First-principles data

When a neutral C vacancy (site 4 of 6) in Cr3WMo2C6 (P3m1) (48-atom cell, from the pure elements) is calculated with GGA-PBEsol, the E$_f$ is 1.99 eV.

We ran GGA-PBEsol on TaNbMo$_2$C$_2$ (tantalum niobium molybdenum carbide) (P3m1, no. 156) and found that its density of states within about 0.4 eV of the Fermi energy is 0.379 states/eV per atom.

We ran GGA-PBEsol on the Ru-Rh-Al compound RuRhAl$_2$ (Fm$\bar{3}$m, no. 225) and found that its formation energy is -0.91 eV per atom.

We ran GGA-PBEsol on Se replacing S (SeS) in UPd2S4 (C2/c, No. 15) (1/16 substitution) (remark: doubtful: the moment doesn't fit the electron count, so bands are partly filled on this k-mesh) and found that its calculated largest energy gap near the Fermi level is 0.264 eV and its calculated electronic gap between occupied and empty levels is 0.000 eV.

When a neutral antimony-on-tin antisite defect (Sb$_{\mathrm{Sn}}$) in Pd$_3$AuSn$_2$Sb$_6$ (palladium gold tin antimonide) (R$\bar{3}$, no. 148) (24-atom cell, chemical potentials of the pure elements) is calculated with MS0 (remark: doubtful: it includes the strain energy of another functional's geometry), the E$_f$ is -0.27 eV.

When a neutral selenium vacancy defect (Vac$_{\mathrm{Se}}$) in La$_2$Ta$_2$O$_5$Se$_2$ (I4/mmm, no. 139) (33-atom cell, chemical potentials of the pure elements) is calculated with GGA-PBEsol, the E$_f$ is 3.60 eV.

We ran r²SCAN on a neutral gallium interstitial (Ga$_{\mathrm{i}}$) in Sr-Zn-Ga compound Sr$_4$Zn$_3$Ga (Pmm2, no. 25) (supercell of 32 atoms) and found that its maximum atomic displacement in the host lattice is 0.525 Å.

When a sheet of Cu2ZrS3 (P21/m) (3 layers) is calculated with rVV10, the electron affinity (EA) is 4.93 eV.